Simulation summary

MnRuO4 (I41md) | DFT-r2SCAN | NN Mn–O separation: 1.89 Å | NN Ru–O separation: 1.93 Å
calcium pyrovanadate (Ca2V2O7) (P-1, #2) | DFT-r2SCAN | NN V–O separation: 1.65 Å | NN Ca–O separation: 2.31 Å
FeBaTeO6 (C2, #5) | DFT-r2SCAN | NN Fe–O separation: 1.86 Å | NN Te–O separation: 1.89 Å | NN Ba–O separation: 2.69 Å
Pd3Si (Pnma) | DFT-r2SCAN | NN Pd–Si separation: 2.36 Å
Ge4P3 (R-3m) | r2SCAN+rVV10 | NN Ge–P separation: 2.44 Å
Sr3Ga2As4 (C2/c) | r2SCAN+rVV10 | NN Ga–As separation: 2.46 Å | NN Sr–As separation: 3.05 Å
Bi2PbPo4 (R-3m, #166) | r2SCAN+rVV10 | NN Bi–Po separation: 3.16 Å | NN Pb–Po separation: 3.29 Å
CrBa3O5 (I4/mcm, #140) | r2SCAN+U | NN Cr–O separation: 1.77 Å | NN Ba–O separation: 2.65 Å